Formula; Case; Theory; Remark; Result
bare ruthenium(0001); "reaction TiBr4 → TiBr3* + Br* at a full inhibitor layer of (dimethylamino)trimethylsilane (bound by SiMe3(NMe2) → SiC5H14N* + ½ H2; 1.9 per nm²), less one molecule per cell,, 1.57 nm² periodic slab, gas held at 10 Pa"; transition-state theory on optB88-vdW//r2SCAN+rVV10; "not checked against measurements; an unconfirmed saddle; the inhibitors move aside, over an unknown barrier; with estimated vibrations"; log10 of the rate constant of the reaction from the adsorbed state in s⁻¹ (400 °C) 9.7
non-crystalline SiO₂ with 4.1 surface OH groups per square nanometer; "reaction O-H* + HfCl4 → O-HfCl3* + HCl at a full inhibitor layer of benzoic acid (bound by PhCOOH + OH* → C7H5O2* + H2O; 3.4 per nm²), 1.45 nm² periodic slab, gas held at 10 Pa"; transition-state theory on ωB97M-V//r2SCAN+rVV10; "not checked against measurements; one patch of a glass that a learned potential made; the slab has a lower form; with estimated vibrations"; "log10 of the net rate per site in s⁻¹, ignoring competing reactions (150 °C) -9.7; log10 of the net rate per site in s⁻¹, ignoring competing reactions (250 °C) -7.9; log10 of the net rate per site in s⁻¹, ignoring competing reactions (350 °C) -6.8"
bare W(110); "reaction Mo(cht)(CO)3 → C10H7MoO3* + H* (by C-H scission; Mo(cht)(CO)3 = tricarbonyl(cycloheptatriene)molybdenum) at a full inhibitor layer of butanal (bound by butanal → C4H7O* + ½ H2; 4.0 per nm²), 1.48 nm² cell, gas at 10 Pa"; transition-state theory on optB88-vdW//r2SCAN+rVV10; "not checked against measurements; with estimated vibrations"; log10 of the rate constant of the reaction from the adsorbed state in s⁻¹ (250 °C) -13.8
aminated m-HfO₂(001) with 3.8 bridging NH₂/nm² and 3.8 bridging OH/nm²; "reaction N-H* + MoO2Cl2 → N-MoO2Cl* + HCl at a full inhibitor layer of aniline (bound by aniline + NH2* → C6H6N* + NH3; 3.8 per nm²), less one molecule per cell,, supercell area of 1.06 nm²"; optB88-vdW//r2SCAN+rVV10; "not checked against measurements; the slab has a lower form"; "reaction energy (from the separated reactants to the adsorbed products) -0.95 eV; reaction energy (from the separated reactants to the separated products) -0.31 eV"
clean TiN(100) surface; "MoO2Cl2 adsorbed on a full inhibitor layer of CF3C2H4SH (bound by CF3C2H4SH → C3H4SF3* + ½ H2; 5.6 per nm²), supercell area of 1.78 nm²"; optB88-vdW//r2SCAN+rVV10; "not checked against measurements; its electronic state is in doubt"; molecular adsorption energy (negative if bound) -0.35 eV
bare Cu(111); "RuO4 adsorbed on a full inhibitor layer of 1-octanethiol (bound by OctSH → C8H17S* + ½ H2; 6.1 per nm²), less one molecule per cell,, 1.48 nm² cell, gas at 10 Pa"; transition-state theory on rev-vdW-DF2//r2SCAN+rVV10; "not checked against measurements; with estimated vibrations"; log10 of the equilibrium fractional coverage by the intact molecule, ignoring reactions (250 °C) 0.0